First-principles data

PET-OMat-S (machine-learned potential) run on WPt6Cu [P4/mmm], Ga substituting for Pt (next to 4 Cu and 8 Pt), 1 in 24 finished: energy of substitution = -0.82 eV
HSE12 run on cubic Co3V [Pm-3m], substitutional niobium impurity at the cobalt site, 4.17% Nb-doped finished: electronic DOS in a window of about ±0.4 eV centered on the Fermi energy = 0.246 states/eV per atom
r2SCAN meta-GGA run on L21 Co2GaV, (110)-oriented surface, thickness t = 8.0 Å (remark: doubtful) finished: magnetic moment per atom = 0.26 μB per atom
r2SCAN+SOC run on orthorhombic Nb7P8Ta [Cmm2] finished: electronic DOS in a window of about ±0.4 eV centered on the Fermi energy = 0.210 states/eV per atom
r2SCAN meta-GGA run on tetragonal RbCoF3 (rubidium cobalt fluoride) [P4/mmm] (remark: doubtful: the run may have ended in a false, metastable or unconverged electronic or spin state) finished: electronic DOS in a window of about ±0.4 eV centered on the Fermi energy = 0.707 states/eV per atom
HSE06 hybrid DFT run on monoclinic B4FeMn3 [Pm], substitutional copper impurity at the iron site, substitution level 1/4 finished: electronic DOS in a window of about ±0.4 eV centered on the Fermi energy = 0.254 states/eV per atom, spin polarisation in the vicinity of the Fermi level = 8.77 %, net μ_spin per cell = 35.8 μ_B, largest on-site spin moment = 2.807 μ_B
r2SCAN+rVV10 run on Sr6S5Se [C2/m], (010) surface, 19.1 Å film finished: calculated smallest direct gap = 2.416 eV
PET-MAD-S 1.6 (machine-learned potential) run on tetragonal C4HfZr4 [I4/m], (001)-oriented surface, thickness t = 9.3 Å finished: surface energy = 1.90 J m⁻²
HSE06 hybrid DFT run on orthorhombic O4VW [Pbcn], (010)-oriented surface, thickness t = 5.5 Å (remark: not the ground state; doubtful: it includes the strain energy of another functional's geometry) finished: surface energy = 0.72 J m⁻²
HSE06 hybrid DFT run on Sc3Ni7B2 [C2/m], neutral N interstitial, 36-atom cell, from the pure elements (remark: doubtful: it includes the strain energy of another functional's geometry) finished: formation energy = -0.30 eV
GGA-PBEsol run on tetragonal InRu3V2 [P4/mmm], neutral indium on the vanadium site, 24-atom supercell, referenced to the pure elements finished: formation energy = 1.11 eV
SevenNet-0 (machine-learned potential) run on Cd2HgO3 [R-3m], Bi substituting for Cd, 1 in 8 finished: energy of substitution = -0.36 eV